{"formula": "MgGeP2", "sg": "I-42d", "case": "Ni substituting for Ge, 1 in 8", "xc": "BEEF-vdW", "net spin magnetic moment per cell [μ_B]": 1.997, "maximum site-projected spin moment [μ_B]": 0.722}
{"formula": "TiNb₃CN₃", "sg": "#221", "case": "substitutional Si impurity at the C site, 1 in 4", "xc": "r2SCAN", "N(E) within ~0.4 eV of E_F [states/eV per atom]": 0.431}
{"formula": "Fe3CoNi", "sg": "R3m", "case": "(11-20) surface, 3.7 Å film", "xc": "PBEsol", "remark": "not the ground state", "WF [eV]": 4.3}
{"formula": "RbGaBiH", "sg": "#156", "xc": "PBEsol+D3(BJ)", "computed HOMO-LUMO gap [eV]": 0.000}
{"formula": "LaCoAl", "sg": "C2/m", "case": "(010) surface, 4.4 Å film", "xc": "r2SCAN", "N(E) within ~0.2 eV of E_F [states/eV per atom]": 0.728}
{"formula": "CaPd2NiGa4", "sg": "R-3m", "case": "Co substituting for Pd, 1 in 8", "xc": "vdW-DF2", "N(E) within ~0.4 eV of E_F [states/eV per atom]": 0.417}
{"formula": "MgIn2", "sg": "I4/mmm", "xc": "AM05", "N(E) within ~0.4 eV of E_F [states/eV per atom]": 0.433}
{"formula": "Cu₄O₃", "sg": "#141", "case": "substitutional N impurity at the O site (site 1 of 2), 8.33% N", "xc": "HSE06", "remark": "doubtful", "net spin magnetic moment per cell [μ_B]": 1, "maximum site-projected spin moment [μ_B]": 0.681}
{"formula": "WSi₂C₃", "sg": "#44", "case": "(100)-oriented surface, 9.1 Å film", "xc": "PBEsol", "surface energy γ [J/m²]": 2.0}
{"formula": "LaAg₂Al₃", "sg": "#191", "xc": "r²SCAN+SOC", "N(E) within ~0.4 eV of E_F [states/eV per atom]": 0.299}
{"formula": "PtAu2", "sg": "I4/mmm", "case": "neutral Pt interstitial, 27-atom cell", "xc": "r2SCAN", "remark": "doubtful", "N(E) within ~0.4 eV of E_F [states/eV per atom]": 0.490}
{"formula": "MnRuNiGa", "sg": "#216", "xc": "r2SCAN", "mean atomic volume [Å^3/atom]": 13}
{"formula": "Hf₂Ir₆B", "sg": "#225", "xc": "r2SCAN", "mean atomic volume [Å^3/atom]": 14}
{"formula": "LaRu₂Si₂N", "sg": "#139", "xc": "SCAN+rVV10", "N(E) within ~0.2 eV of E_F [states/eV per atom]": 0.246}
{"formula": "AuBi", "sg": "#194", "case": "(101̄0)-oriented surface, 7.9 Å film", "xc": "HSE06", "remark": "doubtful: it includes the strain energy of another functional's geometry", "surface energy γ [J/m²]": 0.3}
{"formula": "YAsSe", "sg": "Pnma", "case": "(010) surface, 7.7 Å film", "xc": "PET-OMAD-S+D3(BJ) (machine-learned potential)", "surface energy γ [J/m²]": 1.4}